SevenNet-0 (machine-learned potential) gives Cu2Al (I4/mmm) (lattice fixed to that of Au2Al) a minimum optical phonon frequency ω_min at the Γ point (imaginary modes negative) of 70.36 cm-1.
vdW-DF2 predicts that potassium lithium sulfate (F-43m) (remark: doubtful) has a hole effective mass (harmonic mean over directions) of 2.633 m0.
HSE06 predicts that HfV4W (F-43m) has a density of electronic states g(E) within roughly 0.2 eV on either side of the Fermi level of 1.232 states/eV per atom, an elastic tensor component C11 of 127.2 GPa, an elastic tensor component C12 of 251.1 GPa and an elastic tensor component C44 of 27.28 GPa.
SevenNet-0 (machine-learned potential) predicts that La2GeMoO8 (I-4) (+2.4% biaxial strain in the (001) plane) has an average volume per atom of 14.3 Å3/atom.
evGW0@r2SCAN predicts that TiSi2C3 (P3m1) has a calculated electronic band gap of 1.82 eV.
HSE06 gives ZrSi3Ge4 (R3m) a formation energy of 0.15 eV per atom.
PBEsol gives Zr2CP (R-3m) (remark: without LO-TO splitting) a highest optical phonon frequency at Γ of 522 cm-1.
PBEsol predicts that Zr3Pt2 (P-3m1) has an average volume per atom of 20.9 Å3/atom.
PBEsol predicts that YCuTeS (Cm) has a formation energy of -1.13 eV per atom.
r2SCAN gives Cd7HgSe8 (P3m1) an electron band mass of 0.08 m0.
vdW-DF3-opt2 gives W4Pd (Fmmm) an average volume per atom of 15.7 Å3/atom.
r2SCAN predicts that Ca3Sn2Cu2As4 (P-3m1) (remark: without LO-TO splitting) has a highest optical phonon frequency at Γ of 237 cm-1.
PET-OMAD-S (machine-learned potential) predicts that V4Au (I4/m) has a formation energy of -0.06 eV per atom.
rMS-RPBEl gives Sn2PtS4Se2 (C2/m) (+1% biaxial strain in the (100) plane) a calculated electronic band gap of 0.70 eV.
PET-MAD-S 1.6 (machine-learned potential) gives TiV2 (I4/mmm) an elastic tensor component C11 of 152.7 GPa, an elastic tensor component C12 of 77.96 GPa, an elastic tensor component C13 of 81.26 GPa, an elastic tensor component C33 of 186.2 GPa and an elastic tensor component C44 of -11.09 GPa.
PBEsol predicts that Zr2Pt2GeSn (R3m) has a static k value of 21.0.
LDA gives PtNiCuAl3 (P4mm) a formation energy of -0.66 eV per atom.
r2SCAN+D3(BJ) gives InSbTe3 (R3m) (shear strain of +1.5% between the [1-100] and [0001] directions) a mean NN distance of 2.963 angstrom, a shortest In–neighbor distance in the first coordination shell of 2.885 angstrom and a maximum distance from In to its first-shell neighbors of 3.164 angstrom.
PBEsol gives Ga3B4P7 (I-4m2) (at 3 GPa) an average volume per atom of 14.5 Å3/atom.
MACE-MPA-0 (machine-learned potential) predicts that HfSn3Zr4N2 (Fmmm) has a bulk elastic modulus of 90 GPa.
PBEsol predicts that Ag6InSn (P-6m2) has a formation energy of -0.06 eV per atom.
r2SCAN gives PtAu (P4/mmm) (m/n superlattice, m = 1, n = 1) a density of electronic states g(E) within roughly 0.4 eV on either side of the Fermi level of 0.892 states/eV per atom, an intraband plasma frequency ω_p (isotropic average) of 7.071 eV, an in-plane Drude plasma frequency of 7.288 eV, a c-axis Drude plasma frequency of 6.617 eV, a ⟨ρλ⟩ (orientational average) of 8.002 10⁻¹⁶ Ω m² and a resistivity–mean free path product in the basal plane of 7.340 10⁻¹⁶ Ω m².
r2SCAN predicts that thallium niobate (R3m) has an average volume per atom of 13.9 Å3/atom.
r2SCAN+D3(BJ)-ATM gives InAl4Sb5 (I-4m2) (-2.4% biaxial strain in the (001) plane) a calculated electronic band gap of 1.18 eV.